r²SCAN+rVV10 run on a-Al2O3 slab with 7.2 surface OH per nm², MoO2Cl2 adsorbed on a full inhibitor layer of hexamethyldisilazane (bound by SiMe3(NHSiMe3) + H* → SiC3H9* + SiC3H11N; 2.7 per nm²), less one molecule per cell,, 1.11 nm² surface unit cell (remark: one patch of a glass that a learned potential made; the slab has a lower form) finished: minimum interatomic distance between Mo of the adsorbed molecule and O of the substrate surface = 2.24 angstrom, minimum interatomic distance between O of the adsorbed molecule and Al of the substrate surface = 2.01 angstrom, Mo height of the precursor above the pristine layer's top heavy atom = -1.5 angstrom, net charge of the adsorbed molecule by Bader charge analysis = -0.21 e